Calculated properties

With GAM, we obtain for a neutral Ge-on-I antisite (Ge(I)) (next to 1 Ge and 2 Sr) in a sheet of SrGe₂I₆ (supercell of 27 atoms) a conduction band minimum below the vacuum level of 4.5 eV.
With HSE06, we obtain for Mo substituting for Ru in Ta2RuPt (I4/mmm) (1 in 8) an energy of substitution of 1.3 eV.
With HSE06, we obtain for a RuIrNi₂Al₄(11-20) slab (R-3m, rhombohedral) (film thickness 8.3 Å) a theoretical band-gap energy of 0.0 eV.
With HSE06, we obtain for H at the O position (H(O)) (next to 4 Ca) in Ca₂Ta₂O₇ (Fd-3m, cubic) (sublattice concentration 1/28) a theoretical widest band gap in the vicinity of the Fermi level of 4.283 eV and a theoretical E_LUMO − E_HOMO of 0.000 eV.
Calculations on a Ti₃In(1 1 0) slab (Fm-3m, cubic) (film thickness 6.9 Å) with r²SCAN (remark: doubtful: the cell's symmetry or starting geometry may have kept it from a lower structure) yield a highest spin magnetic moment among all atomic sites of 1.488 μ_B.
With SevenNet-0 (machine-learned potential), we obtain for Ag at the Cu position (Ag(Cu)) in PtPd₆Cu (P4/mmm, tetragonal) (sublattice concentration 1/4) an energy of substitution of 0.3 eV.
Calculations on the (11-20) surface of PdAg5Sn2 (P3m1) (6.1 Å film) with r²SCAN yield an electron work function of 4.3 eV.
With r²SCAN+rVV10, we obtain for Cu substituting for Ir (next to 2 In and 10 Ir) in Ir8In (I4/mmm) (1 in 24) a density of states within about 0.4 eV of the Fermi energy of 1.062 states/eV per atom.